Simulation summary

[harmonic transition-state theory on r2SCAN+rVV10//rev-vdW-DF2] the reaction RuO4* → RuO3* + O* on Ru(10-15) precovered with 8.9 O per nm², 1.35 nm² cell (remark: the same calculation in rev-vdW-DF2 missed its lab check on clean surfaces' barriers; the barrier may be too high, as the path starts above the reactants' lowest state; the layer rearranges into a higher form than its reference, and a lower one may exist; the search may have missed a lower arrangement of the layer; the saddle is mainly another motion than the bond's breaking; may be too fast, as any rise to the separated fragments isn't counted): log10 of the reaction probability per collision from the gas (300 °C, if the layer doesn't block it) = 0.0
[harmonic transition-state theory on r2SCAN+rVV10//rev-vdW-DF2] the reaction MoO2Br2* → MoOBr2* + O* on Mo(110) precovered with 5.3 H per nm², 1.12 nm² cell (remark: the same calculation in rev-vdW-DF2 missed its lab check on clean surfaces' barriers; the barrier may be too high, as the path starts above the reactants' lowest state; may be too fast, as any rise to the separated fragments isn't counted): log10 of the reaction probability per collision from the gas (300 °C, if the layer doesn't block it) = 0.0